monoclinic VAlO₃ (space group P2₁/m), (1 0 0) surface plane, film thickness 9.8 Å by HSE06 (remark: not the ground state) -> electron affinity 3.55 eV
orthorhombic LaPS (space group Pnma), Si substituting for P (SiP), x_Si = 12.5% by HSE06 (remark: doubtful: the run may have ended in a false, metastable or unconverged electronic or spin state) -> calculated gap between filled and empty levels 0.000 eV, net spin moment of the cell 0.500 μB, largest spin moment on one atom 0.100 μB